First-principles data

Formula	Space group	Case	Method	Remark	Result
TiIrSe4	C2/m	193Ir Mössbauer spectrum	r²SCAN+rVV10	-	ΔE_Q(Ir) 2.26 mm/s; V_zz at the Ir nucleus 14.6 ×10²¹ V/m²; quadrupole asymmetry parameter for iridium 0.08
BiAsTe3	P2_1/m	holes	r²SCAN + SOC	The undoped crystal's own electrons and holes change the coefficient by 10 μV/K or more up to 10¹⁸ per cm³ at 300 K, up to 10²⁰ at 600 K and up to 10²⁰ at 900 K, and the second set's often at heavier doping and lower temperature too. Those values, of which some even have their sign reversed, hang on the gap, and on giving electrons and holes the same relaxation time. r2SCAN usually makes a gap too narrow. HSE06 gives these bands a gap of 0.40 eV	thermoelectric power at 900 K and a carrier density of 1e+19 cm⁻³ -35 μV K⁻¹
double perovskite Ba2TmNbO6	-	Ba(Tm), at the allowed chemical potentials that minimize its formation energy	r²SCAN with HSE06 band edges	further charges may be stable	energy of defect formation with the Fermi level at the gap centre 1.41 eV
Pt2Ga2Bi	I4/mmm	-	r2SCAN	-	V_zz at the Pt nucleus -17.8 ×10²¹ V/m²; quadrupole asymmetry parameter for platinum 0.00
LiPb(CO3)2	R-3	-	r2SCAN	-	conduction-band effective mass 2.10 m_0
alpha-phosphorus(V) nitride	C2/c	O(N), 8f site, fractional coordinates 0.13, 0.36, 0.19	r²SCAN with HSE06 band edges	-	classical barrier ΔE_b for non-radiative hole capture in the -1 charge state 0.19 eV
Sc2CoCu	P4/mmm	-	r²SCAN + SOC	-	Sc orbital magnetic moment (spin quantization axis along c) -0.006 μ_B
LaIr2Ga5	Immm	-	r2SCAN	-	V_zz at the Ir nucleus -7.43 ×10²¹ V/m²; quadrupole asymmetry parameter for iridium 0.09
La6IrAg2	P2_1/c	-	r2SCAN	-	V_zz at the Ir nucleus -9.65 ×10²¹ V/m²; quadrupole asymmetry parameter for iridium 0.76; Ir quadrupolar coupling constant C_Q (absolute value) 190 MHz; highest-frequency Ir NQR line 104 MHz
FrOsF6	R-3	-	r2SCAN	-	V_zz at the Os nucleus -1.55 ×10²¹ V/m²; quadrupole asymmetry parameter for osmium 0.00; Os quadrupolar coupling constant C_Q (absolute value) 32.2 MHz; highest-frequency Os NQR line 16.1 MHz
Sb2S3	C2/m	-	r²SCAN + SOC	The undoped crystal's own electrons and holes change the coefficient by 10 μV/K or more up to 10¹⁸ per cm³ at 900 K, and the second set's often at heavier doping and lower temperature too. Those values hang on the gap, and on giving electrons and holes the same relaxation time. r2SCAN usually makes a gap too narrow. HSE06 gives these bands a gap of 1.69 eV	intrinsic thermopower at 600 K with a scattering rate proportional to the density of states -1027 μV K⁻¹
GaSe	P-6m2	-	r²SCAN + SOC	-	intrinsic S at 600 K -125 μV K⁻¹; intrinsic S at 900 K -94 μV K⁻¹